{"compound": "AgAu(OH)2", "space_group": "No. 2", "method": "r2SCAN+rVV10", "volumetric mass density [g cm⁻³]": 8.13, "atomisation energy per atom [eV/atom]": 3.42}
{"compound": "Y2NbPd9", "space_group": "No. 123", "method": "DFT (r2SCAN)", "volumetric mass density [g cm⁻³]": 10.31, "decomposition energy ΔEd (compound minus competing phases) [meV/atom]": -10, "atomisation energy per atom [eV/atom]": 5.04, "D(EF) [per eV per atom]": 0.14}
{"compound": "Na3Fe5O12", "space_group": "No. 142", "method": "r2SCAN+U", "volumetric mass density [g cm⁻³]": 3.93, "decomposition energy ΔEd (compound minus competing phases) [meV/atom]": 160, "D(EF) [per eV per atom]": 0.26}
{"compound": "Zn3O2", "space_group": "No. 115", "method": "DFT (r2SCAN)", "volumetric mass density [g cm⁻³]": 5.40, "decomposition energy ΔEd (compound minus competing phases) [meV/atom]": 174, "atomisation energy per atom [eV/atom]": 3.15, "D(EF) [per eV per atom]": 0.04}
{"compound": "CaIrO3F", "space_group": "No. 29", "method": "DFT (r2SCAN)", "volumetric mass density [g cm⁻³]": 6.76, "decomposition energy ΔEd (compound minus competing phases) [meV/atom]": 30, "atomisation energy per atom [eV/atom]": 5.19}
{"compound": "VCo", "space_group": "No. 221", "method": "r2SCAN+rVV10", "volumetric mass density [g cm⁻³]": 7.63, "decomposition energy ΔEd (compound minus competing phases) [meV/atom]": -46, "atomisation energy per atom [eV/atom]": 5.12, "D(EF) [per eV per atom]": 0.42}
{"compound": "Ti4Fe2Ru7Al", "space_group": "R-3m", "method": "DFT (r2SCAN)", "volumetric mass density [g cm⁻³]": 8.87, "decomposition energy ΔEd (compound minus competing phases) [meV/atom]": 27, "atomisation energy per atom [eV/atom]": 6.00, "D(EF) [per eV per atom]": 0.43}
{"compound": "MnGeSi2N5", "space_group": "No. 14", "method": "DFT (r2SCAN)", "volumetric mass density [g cm⁻³]": 4.15, "decomposition energy ΔEd (compound minus competing phases) [meV/atom]": 33, "atomisation energy per atom [eV/atom]": 5.30}
{"compound": "MnCoSi3", "space_group": "P-4c2", "method": "DFT (r2SCAN)", "volumetric mass density [g cm⁻³]": 5.55, "decomposition energy ΔEd (compound minus competing phases) [meV/atom]": 129, "atomisation energy per atom [eV/atom]": 4.64}
{"compound": "AgGeSiTe4", "space_group": "No. 13", "method": "r2SCAN+rVV10", "volumetric mass density [g cm⁻³]": 5.51, "decomposition energy ΔEd (compound minus competing phases) [meV/atom]": 52, "atomisation energy per atom [eV/atom]": 3.17}
{"compound": "C11b MoSi2", "method": "DFT (PBEsol)", "volumetric mass density [g cm⁻³]": 6.35, "decomposition energy ΔEd (compound minus competing phases) [meV/atom]": -192, "D(EF) [per eV per atom]": 0.08, "experimental value": "density = 6.24 g/cm³ (tetragonal, X-ray density)"}
{"compound": "Sc2Mo3Si4", "space_group": "No. 62", "method": "DFT (r2SCAN)", "volumetric mass density [g cm⁻³]": 5.82, "decomposition energy ΔEd (compound minus competing phases) [meV/atom]": -74, "atomisation energy per atom [eV/atom]": 5.58, "D(EF) [per eV per atom]": 0.26}
{"compound": "In6B", "space_group": "No. 12", "method": "DFT (r2SCAN)", "volumetric mass density [g cm⁻³]": 6.93, "atomisation energy per atom [eV/atom]": 2.88, "D(EF) [per eV per atom]": 0.37}
{"compound": "chalcopyrite MgSnP2", "method": "DFT (r2SCAN)", "volumetric mass density [g cm⁻³]": 3.41, "decomposition energy ΔEd (compound minus competing phases) [meV/atom]": -9, "atomisation energy per atom [eV/atom]": 3.35}
{"compound": "fcc Ni", "system": "ISPIN = 1", "method": "DFT (r2SCAN)", "volumetric mass density [g cm⁻³]": 9.33, "D(EF) [per eV per atom]": 3.423, "experimental value": "Ni (Fm-3m): density = 8.9 g/cm³ (fibre)"}
{"compound": "PtHfTeSe6", "space_group": "No. 1", "method": "r2SCAN+rVV10", "volumetric mass density [g cm⁻³]": 6.85, "decomposition energy ΔEd (compound minus competing phases) [meV/atom]": 27, "atomisation energy per atom [eV/atom]": 4.15, "D(EF) [per eV per atom]": 0.07}